DFT results

r2SCAN+rVV10 run on triclinic Ge5Nb12SiTe24 (P-1) finished: net magnetic moment = 0.00 μB per atom
r2SCAN+rVV10 run on MgSnF6 (R-3) finished: net magnetic moment = 0.00 μB per atom
r2SCAN+rVV10 run on triclinic PbBi30TcSe40S8 (P1) (remark: the magnetic order is undecided) finished: net magnetic moment = 0.04 μB per atom
r2SCAN+rVV10 run on SrCa3Se4 (P-3m1) finished: net magnetic moment = 0.00 μB per atom
r2SCAN meta-GGA run on CsGaTe2 (C2/c) finished: net magnetic moment = 0.00 μB per atom
r2SCAN meta-GGA run on LuCo2Si2 (I4/mmm) finished: net magnetic moment = 0.00 μB per atom
optB86b-vdW run on alpha-As4S4 finished: net magnetic moment = 0.00 μB per atom
r2SCAN meta-GGA run on monoclinic SrTiV2O8 (C2/m) finished: net magnetic moment = 0.00 μB per atom
HSE06 hybrid DFT run on rhombohedral InMoF6 (R-3) (remark: the magnetic order is undecided) finished: net magnetic moment = 0.00 μB per atom
r2SCAN meta-GGA run on trigonal Cd3Al7B12 (P3m1) finished: net magnetic moment = 0.00 μB per atom
r2SCAN+rVV10 run on Be4ON2 (Fd-3m) finished: net magnetic moment = 0.00 μB per atom
r2SCAN meta-GGA run on monoclinic Na9CaZr24N36 (P2) finished: net magnetic moment = 0.00 μB per atom
r2SCAN+rVV10 run on NaTiS4 (C2/c) finished: net magnetic moment = 0.00 μB per atom
r2SCAN meta-GGA run on monoclinic KYSiS4 (P21) finished: net magnetic moment = 0.00 μB per atom
r2SCAN+rVV10 run on cubic Cd2Re2O7 (Fd-3m) (remark: the magnetic order is undecided) finished: net magnetic moment = 0.00 μB per atom
r2SCAN+rVV10 run on monoclinic Rb7SrCe3GdS12 (P2) (remark: the magnetic order is undecided) finished: net magnetic moment = 0.29 μB per atom
r2SCAN+D4 run on orthorhombic Ta3Nb2O11Cl2 (Amm2) finished: net magnetic moment = 0.00 μB per atom
r2SCAN+rVV10 run on tetragonal CsZr2OTe2 (P4/mmm) finished: net magnetic moment = 0.00 μB per atom
r2SCAN+rVV10 run on trigonal GeSi13C14 (P3) finished: net magnetic moment = 0.00 μB per atom
r2SCAN+rVV10 run on monoclinic LiCuNi2V2O8 (C2/m) finished: net magnetic moment = 0.00 μB per atom
r2SCAN meta-GGA run on rhombohedral Sc6Ti21C26 (R-3m) (remark: the magnetic order is undecided) finished: net magnetic moment = 0.02 μB per atom
r2SCAN meta-GGA run on La6Th2Ru13Os3 (R-3m) finished: net magnetic moment = 0.00 μB per atom
HSE06 hybrid DFT run on trigonal ScAl3N4 (P3m1) finished: net magnetic moment = 0.00 μB per atom
r2SCAN meta-GGA run on CaZrP2 (R-3m) finished: net magnetic moment = 0.00 μB per atom